Formula	Space group	Functional	Remark	Wiedemann–Franz electronic thermal conductivity at room temperature [W/mK]	Bulk/shear modulus ratio	Longitudinal sound velocity [km/s]	Shear wave velocity [km/s]	Debye sound velocity vD [km/s]	θ_Debye [K]	Lower limit of lattice thermal conductivity [W/mK]
orthorhombic Ta-Rh compound Ta5Rh	Cmmm	r²SCAN	metallic, and in good metals electrons carry most of the heat	42	3.02	4.43	2.12	2.39	276	0.73